Simulation summary

Mg3S2Se (space group Immm) by HSE06 -> theoretical E$_g$ 3.21 eV